Compound	Space group	System	Method	Remark	Resistivity of a 5 nm wide square wire at 295 K [μΩ cm]	Resistivity of a 10 nm wide square wire at 295 K [μΩ cm]	Resistivity of a 20 nm wide square wire at 295 K [μΩ cm]
LiRhIn2	Fm-3m	(001) top surface, current along [110], single crystal with fully diffuse surfaces	r2SCAN + a Boltzmann size-effect model	not checked against measurements; its bulk resistivity comes from a calculation that missed its lab check	28.2	18.0	13.0
γ-TiCu	-	J ∥ [1-10] on (110), single crystal, Fuchs-Sondheimer-type diffuse surfaces with p = 0	r2SCAN + a Boltzmann size-effect model	not checked against measurements; its bulk resistivity comes from a calculation that missed its lab check	30.4	23.3	19.6